PBEsol on HSE06 geometries run on monoclinic ZrO₂ (P2₁/c, monoclinic), C–Si defect pair (C_O–Si_Zr), charge +1, spin 1/2, on the O site with 4 Zr at a mean 2.21 Å, about C1 symmetry, nucleus: Zr with 7 O at 2.02 to 2.31 Å, 3.21 Å from the atom with the most spin (remark: this charge is never the stable one; the isotropic part lacks core polarization) finished: ⁹¹Zr anisotropic hyperfine coupling constant b (A∥ = a + 2b) = -1.63 MHz
TASK run on Si on Ga's site with added H near the interface of Al2O3 on cation-terminated In0.5Ga0.5As(001), 3.7 Å into the In0.5Ga0.5As from interface 1, the upper cation-terminated (001) face of In0.5Ga0.5As against Al2O3 (remark: one site in one model; a metastable level in HSE06; the passivant doesn't stay bonded at the defect; includes a wider rearrangement of the stack; the same calculation in HSE06 missed its lab check) finished: +2/+1 CTL relative to the In₀.₅Ga₀.₅As VBM = 0.80 eV
CCSD(T)//ωB97X-D3(BJ) run on gas-phase reaction Ta(CH₃O)₂(OH)₃ + H₂O → Ta(CH₃O)(OH)₄ + CH₃OH (remark: the same calculation in ωB97M-V missed its lab check on activation energies; the saddle lies below the separated products; its basis overbinds saddles with such heavy atoms, so the barrier is probably too low) finished: H(TS) − H(separated reactants) at 298 K on the singlet (S = 0) surface = -10.2 kJ/mol
HSE06 on r2SCAN geometries run on amorphous In-Ga-Zn-O (In:Ga:Zn = 2:1:2), H atom (neighbours Ga at 1.58 Å (which has 3 O), Zn at 1.89 Å (4 O); nearest O at 2.71 and 2.74 Å) at an O vacancy holding one H (charge -1; as H on metal; the missing O was bonded to 1 Ga and 3 Zn; nearest metals Zn at 1.7 Å, Ga at 2.1 Å, Zn at 2.5 Å, Zn at 2.8 Å and In at 2.8 Å) (remark: such values missed their lab check, which had only other elements; a learned potential made the glass; it may ionize in a larger cell; metals trap two of the electrons, and in HSE06 such forms are almost never as stable as charge +1) finished: nuclear quadrupole coupling constant C_Q of ²H = 0.083 MHz, quadrupolar asymmetry = 0.18
r2SCAN+rVV10 run on slab of Ge(111) whose top-layer atoms are each capped with one H, etch step Br2(g) → Br (on a further Ge) + Br (on a further Ge), with the surface's Ge-Ge and Ge-Ge parted, and Ge-H formed (the first reaction of Br2 near the Ge-Ge back bond of (*Ge)GeBr3), 1.25 nm² cell finished: ΔE_ZPE, adsorbed reactant to TS = 0.00 eV, ΔZPE (separated reactants → TS) = 0.01 eV, change in zero-point energy upon adsorption, before reaction = 0.01 eV, ΔE_ZPE for forming the product from the separated reactants = 0.02 eV
r2SCAN+rVV10 run on α-cristobalite SiO₂(101) at a hydroxyl coverage of 4.9 nm⁻² (one OH per silanol Si), reaction O-AlEt2* + N2O → O-AlEt(OEt)* + N2 (oxidant's insertion; following O-H* + AlEt3 → O-AlEt2* + C2H6; the grafted Al is bonded to one O and one OH of the surface), 1.63 nm² cell finished: change in zero-point energy from the adsorbed initial state to the transition state = -0.07 eV, ΔZPE (separated reactants → transition state) = -0.05 eV, ZPE contribution to the adsorption energy of the intact reactant = 0.02 eV, reaction zero-point energy change ΔZPE (infinitely separated reactants to infinitely separated products) = 0.02 eV
r2SCAN ΔSCF on HSE06 geometries run on amorphous Al₂O₃ layer on a bixbyite-structured In₂O₃(001) substrate, O atom (bonded to 3 Al at 1.82 to 1.97 Å; 3.2 Å from the defect's centre; 2.3 Å into the amorphous Al2O3 from the interface) at an O vacancy with added Cl (charge +1; 2.1 Å into the amorphous Al2O3 from the interface) in a stack (remark: atoms' shifts narrowly missed their lab check; one small model of the interface; includes a wider rearrangement of the stack; includes this model's interface dipole) finished: core-level O 1s binding-energy shift (relative to the mean line inside the bixbyite In2O3 without the defect) = 1.12 eV
r2SCAN meta-GGA run on amorphous In-Zn oxide (In:Zn = 1:5), Zn atom (with a share of the trapped electrons; neighbours O at 1.97, 2.04 and 2.10 Å; nearest metal Zn at 2.58 Å; 1.64 Å from the defect) at an O vacancy with one H 2.2 Å away (charge -1; as H on metal; the missing O was bonded to 4 Zn; the metals nearest to the vacant site are Zn at 1.6 Å, Zn at 1.6 Å, Zn at 1.9 Å, Zn at 2.3 Å and Zn at 3.4 Å) (remark: not checked against measurements; a learned potential made the glass; it may ionize in a larger cell; metals trap two of the electrons, and in HSE06 such forms are almost never as stable as charge +1; without the cell's charged background, about 0.2 eV higher per unit of positive charge; with the core hole its sign may differ) finished: initial-state Zn 1s core-level binding energy shift relative to the Zn average in the defect-free film = 0.59 eV, defect-induced initial-state shift in the Zn 1s binding energy of the same atom = 0.94 eV
r2SCAN+rVV10 run on one Sn atom on free-standing monolayer 1T-PtSe2 with one Pt vacancy, at its deepest site (remark: the atom pulls one of the sheet's from its place; a much deeper state that heals the lattice may be missing; at its deepest site the atom has taken the place of one Se, which it pushed off; a lower state that displaces an atom of the sheet isn't counted) finished: atom height above the monolayer mid-plane = -0.67 Å, q_Bader(Sn) = 1.04 e, m_Hirshfeld(Sn) = 0.00 μB, total magnetisation = 0.0 μB, nearest-neighbour Sn–Se distance = 2.69 Å, nearest-neighbour Sn–Pt distance = 2.86 Å
HSE06 ΔSCF on r2SCAN+rVV10 geometries run on fluorinated monoclinic HfO₂(-111) with a surface F density of 18.3 × 10¹⁴ cm⁻², surface Hf atom (bonded to 4 F and 4 O; 2.3 Å below the adsorbate-free surface's top heavy atom) beside intact adsorbed AlMe2Cl, coverage 0.76 per nm² (remark: its lab check passed, but had no case like this; the surface is metastable, as it has a lower form; its calibration, in a metal, may not carry over; a bond of the surface opens; less sure, as electrons probably drifted into a level that the hole pulls down; less sure for a transition metal in a compound) finished: EB(Hf 4f7/2) (adsorbate-free surface E_vac = 0, calibrated to one experimental line) = 25.14 eV
DFT-LDA run on wurtzite GaN with 16.7% Be and 16.7% Ge on the cation sublattice, stress-free, one quasi-random Ga32Be8Ge8N48 cell (remark: the same calculation in r2SCAN+rVV10 missed its lab check) finished: in-plane optical dielectric constant (perpendicular to c) = 5.61, extraordinary component of the high-frequency dielectric tensor, E ∥ c = 5.82
ωB97M-V//ωB97X-D3(BJ) run on gas-phase dissociation SiF(NMe2)⁺ → SiF + NMe2⁺ (rearranged) (remark: not checked against measurements) finished: reaction energy for dissociation at 0 K = 1.01 eV